With B3LYP-D4/C-PCM with 12 explicit outer waters, we obtain for aqueous [Sb(C6H4O7)(H2O)2]⁻ (roughly square pyramidal, singlet, ligand bound by 1 alcohol O and 2 carboxyl O; ligand, in any protonation state: citrate) a mean bond length from Sb to the ligand's alcohol O of 2.010 Å, a mean bond length from Sb to the ligand's carboxyl O of 2.219 Å, a mean bond length from Sb to water of 2.367 Å, a number of hydrogen bonds donated to the outer waters of 3 and a number of hydrogen bonds accepted from the outer waters of 5.